First-principles data

CdBeO2 (P41212) | r2SCAN meta-GGA | crystal density: 5.97 g/cm^3 | formation energy with respect to competing phases: 114 meV per atom | energy of cohesion: 4.64 eV/atom
GeSb2S7 (P1) | r2SCAN+rVV10 | crystal density: 3.49 g/cm^3 | formation energy with respect to competing phases: 40 meV per atom | energy of cohesion: 3.36 eV/atom
Hf3ZrCrFeAl6 (P3m1) | r2SCAN meta-GGA | crystal density: 7.32 g/cm^3 | formation energy with respect to competing phases: 15 meV per atom | energy of cohesion: 4.99 eV/atom | D(EF): 0.55 per eV per atom
Mg3MnScN4 (P2/m) | r2SCAN meta-GGA | crystal density: 3.53 g/cm^3 | formation energy with respect to competing phases: 93 meV per atom | energy of cohesion: 4.57 eV/atom | D(EF): 0.08 per eV per atom
Fe4Ge3 (P-3m1) | r2SCAN meta-GGA | crystal density: 7.16 g/cm^3 | formation energy with respect to competing phases: 99 meV per atom | energy of cohesion: 4.29 eV/atom | D(EF): 0.23 per eV per atom
Mo3N (P6322) | r2SCAN meta-GGA | crystal density: 9.55 g/cm^3 | energy of cohesion: 5.63 eV/atom | D(EF): 0.663 per eV per atom
AlGe5Bi2 (P63/mmc) | r2SCAN+rVV10 | crystal density: 6.08 g/cm^3 | formation energy with respect to competing phases: 240 meV per atom | energy of cohesion: 3.40 eV/atom | D(EF): 0.38 per eV per atom
Y2ScBi2Te (P63/mmc) | r2SCAN meta-GGA | crystal density: 7.19 g/cm^3 | formation energy with respect to competing phases: 26 meV per atom | energy of cohesion: 4.37 eV/atom | D(EF): 0.38 per eV per atom
Zn3O2(CO3) (P2/m) | r2SCAN+rVV10 | crystal density: 5.37 g/cm^3 | formation energy with respect to competing phases: 62 meV per atom | energy of cohesion: 4.58 eV/atom
V2MoO7 (P-1) | r2SCAN+U+rVV10 | crystal density: 4.20 g/cm^3 | formation energy with respect to competing phases: 54 meV per atom | D(EF): 0.05 per eV per atom
Ag3Ga2P3 (P1) | r2SCAN+rVV10 | crystal density: 6.04 g/cm^3 | formation energy with respect to competing phases: 74 meV per atom | energy of cohesion: 3.47 eV/atom | D(EF): 0.15 per eV per atom
LaBiSbO6 (C2/c) | r2SCAN+rVV10 | crystal density: 7.49 g/cm^3 | formation energy with respect to competing phases: 40 meV per atom | energy of cohesion: 5.08 eV/atom
nitrogen dioxide (NO2) (P-1) | rev-vdW-DF2 | crystal density: 1.97 g/cm^3 | formation energy with respect to competing phases: 78 meV per atom; vs experimental value: NO2 (solid, Im-3): density 1.979 g/cm³ (78 K)
Mg2BeO3 (Cmc21) | r2SCAN meta-GGA | crystal density: 3.35 g/cm^3 | formation energy with respect to competing phases: 76 meV per atom | energy of cohesion: 5.52 eV/atom
Mg2NiRh5Si2 (P4/mbm) | DFT (PBEsol) | crystal density: 7.98 g/cm^3 | formation energy with respect to competing phases: 141 meV per atom | D(EF): 0.82 per eV per atom
Rh3Ge7 (Im-3m) | r2SCAN meta-GGA | crystal density: 8.30 g/cm^3 | formation energy with respect to competing phases: 76 meV per atom | energy of cohesion: 4.61 eV/atom | D(EF): 0.24 per eV per atom